Computed values

We ran DFT (r2SCAN) on Sc- and Ta-codoped o-Hf0.5Zr0.5O2 (Pca2₁), Sc at 3.12% and Ta at 3.12% of the cation sublattice (stress-free, one quasi-random Hf15Zr15ScTaO64 cell, uniform polarization reversal through the tetragonal structure) (remark: not checked against measurements) and found that its switching barrier E_b is 62.1 meV per formula unit, its energy of the switched state relative to the initial state, with the dopant sites unchanged is 0.3 meV per formula unit and its half of the polarisation reversal 2P_s along the c-axis is 51.9 μC/cm².